Calculated properties

Within transition-state theory with Eckart tunneling on r²SCAN-D4//ωB97X-D3(BJ), the gas-phase addition MoO2I2 + H2 → MoH(O)(OH)I2 (remark: not checked against measurements; may be far slower at low pressure) is found to have a log₁₀ of the rate coefficient in cm³ molecule⁻¹ s⁻¹ at 100 °C in the high-pressure limit of -34.5, a log₁₀ of the rate coefficient in cm³ molecule⁻¹ s⁻¹ at 200 °C in the high-pressure limit of -30.0, a log₁₀ of the rate coefficient in cm³ molecule⁻¹ s⁻¹ at 300 °C in the high-pressure limit of -26.9 and a log₁₀ of the rate coefficient in cm³ molecule⁻¹ s⁻¹ at 400 °C in the high-pressure limit of -24.7.
Within transition-state theory with Eckart tunneling on r²SCAN-D4//ωB97X-D3(BJ), the gas-phase reaction Al(CH3CH(CH3)O)(CH3)2 + cyclo[NHSiH2NHSiH2] → Al(NHSiH2NHSiH2CH3)(CH3CH(CH3)O)(CH3) (second reactant: a molecular model of a silazane ring of two Si; surface modeled: silicon nitride) (remark: not checked against measurements; a structure keeps a stray imaginary mode; overstated, as the saddle lies below the reactants) is found to have a log₁₀ of the rate coefficient in cm³ molecule⁻¹ s⁻¹ at 100 °C in the high-pressure limit of -12.7, a log₁₀ of the rate coefficient in cm³ molecule⁻¹ s⁻¹ at 200 °C in the high-pressure limit of -13.5, a log₁₀ of the rate coefficient in cm³ molecule⁻¹ s⁻¹ at 300 °C in the high-pressure limit of -14.0 and a log₁₀ of the rate coefficient in cm³ molecule⁻¹ s⁻¹ at 400 °C in the high-pressure limit of -14.4.